DFT results

Crystal, Case, Theory, Quadrupole coupling eQVzz/h of ⁷⁵As [MHz], Net spin on the atom (in its Voronoi cell) [electrons]
GaAs, "point defect P_Ga, charge +1, spin 1/2, about C3v symmetry, nucleus: As with 4 Ga at 2.45 to 2.47 Å, 4.0 Å from the atom with the most spin, mean of 3 alike", DD-PBE0 on HSE06 geometries, 14.2, 0.008